Simulation summary

Within HSE06, Cs2RbYF6(210) surface in Fm-3m (F termination above 2 Cs, from the bulk band edges) is found to have an ionization potential of 8.6 eV.

An interstitial hydrogen atom in Si-I (under the most favorable growth conditions for the defect) was studied in r2SCAN with HSE06 band edges (remark: further charges may be stable), where its formation energy for EF in the middle of the band gap equals 2.07 eV.